First-principles data

Task: estimate the HSE06 ΔSCF on r²SCAN geometries result for an O atom (of a hydroxyl; neighbours Zn at 2.08 Å (which has 4 O), In at 2.22 Å (6 O), In at 2.25 Å (6 O); H at 0.971 Å; 0.97 Å from the defect) at interstitial H (charge +1; as a hydroxyl; nearest metals In at 2.7 Å, Zn at 2.8 Å, In at 2.8 Å, In at 3.1 Å and In at 3.1 Å) in a-InGaZnO4 cooled at a rate of 270 × 10¹² K/s (remark: a learned potential made the glass; includes a lasting rearrangement of the glass; without the cell's charged background, about 0.2 eV higher per unit of positive charge).
Answer: O 1s core-level shift (CLS) from the mean O binding energy in the pristine film 1.51 eV